{"compound": "Al3AsS3", "space_group": "R3m", "method": "MACE-MPA-0 (machine-learned potential)", "average volume per atom [Å³/atom]": 20.5}